| crystal | symmetry | system | theory | remark | electron affinity [eV] |
|---|---|---|---|---|---|
| ordered Mg₀.₅Hg₀.₅S(100) surface | Pna2₁ | slab thickness = 14.2 Å | r2SCAN | - | 4.3 |
| Pb4CdTe5 | - | (100) film, about 8 Å thick ({322} on the underlying cubic axes) | r2SCAN | - | 4.0 |
| O₅Sc₂Zn₂(101̄0) surface | P3̄m1 | slab thickness = 11.0 Å | optPBE-vdW | - | 3.9 |
| ordered Mg₀.₂₅Hg₀.₇₅Se₀.₂₅Te₀.₇₅(112̄0) surface | R3m | slab thickness = 9.1 Å | r2SCAN | - | 4.2 |
| C₃Mg₂(100) surface | C2/m | slab thickness = 4.7 Å | r2SCAN | - | 2.6 |
| AgBr₃(112̄0) surface | R3̄m | slab thickness = 8.4 Å | SCAN | - | 5.4 |
| ordered Ga₀.₅Al₀.₅Bi(112̄0) surface | R3m | slab thickness = 9.0 Å | N12 | - | 3.4 |
| SnPt2O6 | - | sheet | PBEsol | - | 5.1 |
| Se₃Sn₂(001) surface | Pnma | slab thickness = 21.4 Å | optB86b-vdW | - | 4.8 |
| SSeSnZn | P3m1 | 2D sheet, 1L nanosheet | TASK | doubtful | 3.3 |
| TlHfS2F | P21/m | (100) surface, 15.0 Å film | LDA | - | 4.8 |
| ordered Mg₀.₄Cd₀.₆S₀.₈Se₀.₂(010) surface | Imm2 | slab thickness = 8.2 Å | HSE06 | - | 3.6 |
| ilmenite-type Cl₃MnNa(0001) surface | - | slab thickness = 12.3 Å | LDA | - | 4.7 |
| H₄NiRb₂ | - | film, in (100) orientation,, thickness ≈ 9 Å, indices referred to the ordered cell, Cl substituted for the outermost H | PBEsol | - | 3.9 |
| LiLuTe₂(112̄0) surface | R3̄m | slab thickness = 18.9 Å | r2SCAN | - | 3.6 |
| NiO₄V(001) surface | C2/m | slab thickness = 6.0 Å | HSE06 | - | 6.7 |
| ordered InSe₀.₇₅S₀.₂₅ | Pm | 2D sheet, 2 layers thick | N12 | doubtful | 4.5 |
| Br₆Li₂Pt | P3̄1m | 2D sheet, 3 layers thick | mBEEF | - | 5.3 |
| Ca₂MgO₃(112̄0) surface | P3̄m1 | slab thickness = 4.9 Å | LDA | - | 1.8 |
| HfK₂Li₂Se₄(010) surface | C2/m | slab thickness = 8.0 Å | PBEsol | - | 2.7 |
| InPS₂Se₂(100) surface | C2 | slab thickness = 8.8 Å | r2SCAN | - | 4.2 |
| ordered Sn₀.₅Ge₀.₅O₂(100) surface | Pmmm | slab thickness = 7.6 Å | LDA | - | 6.4 |
| ordered In₀.₂Ga₀.₈P₀.₂As₀.₈(100) surface | Imm2 | slab thickness = 8.1 Å | TASK | - | 3.4 |
| As₃B₅PSb(112̄0) surface | R3m | slab thickness = 3.4 Å | r²SCAN+D3(BJ)-ATM | - | 4.1 |